1. Ni3GeS4 [No. 121], chromium dopant on a nickel site (CrNi) (site 1 of 2), site fraction 1/12: BEEF-vdW (remark: doubtful: it includes the strain energy of another functional's geometry) energy of substitution 0.1 eV